Compound & Space group & System & Theory & Remark & Result \\
\hline
La4Si2Sb & I-42d & Cu dopant on a Si site, substituted fraction x = 1/8 & r²SCAN & - & density of electronic states g(E) within roughly 0.4 eV on either side of the Fermi level 0.716 states/eV per atom \\
potassium copper cobalt hydride (K2CuCoH6) & P-3m1 & (11-20) facet, 11.1-Å-thick slab & GGA-PBEsol & - & IP 3.05 eV \\
intermetallic Ca3PtZn3 & P-1 & - & vdW-DF2 & - & density of electronic states g(E) within roughly 0.4 eV on either side of the Fermi level 0.625 states/eV per atom \\
alpha-niobium dioxide & - & neutral Nb-site vacancy (site 1 of 2), 48-atom supercell, O-rich conditions & HSE & doubtful: it includes the strain energy of another functional's geometry & energy of formation -4.19 eV \\
(100) intermetallic La2Pd2In surface & P4/mbm & 11.7-Å-thick slab & r²SCAN+SOC & - & electron work function 2.77 eV \\
Pb3CdSnS5 & Cm & - & ωB97X & - & calculated width of the largest electronic gap close to EF 4.734 eV; calculated HOMO-LUMO gap 4.734 eV \\
SrAu2AgZn2 & P-3m1 & (10-10) surface, 11.6 Å film & optB88-vdW & - & electron work function 3.93 eV \\
zirconium titanium oxide (Zr6Ti12O) & R-3m & neutral Zr-site vacancy, relative to the pure elements, supercell of 38 atoms & r²SCAN+SOC & doubtful: it includes the strain energy of another functional's geometry & energy of formation 2.46 eV \\
Sb2SSeTe & Cm & two-dimensional (2D) nanosheet, 2-layer stack & HSE06+D3 & - & cleavage energy 0.26 J/m² \\
intermetallic HfCuAl2 & P4/mmm & vanadium dopant on a Hf site, substituted fraction x = 1/8 & r²SCAN & - & substitution energy 0.78 eV \\
(100) intermetallic LaRhAgGa2 surface & P4/nmm & 8.6-Å-thick slab & HSE & doubtful: it includes the strain energy of another functional's geometry & surface energy σ 1.15 J/m² \\
TiRuP & P-62m & (10-10) surface, 5.4 Å film & r²SCAN+SOC & - & density of electronic states g(E) within roughly 0.2 eV on either side of the Fermi level 0.933 states/eV per atom \\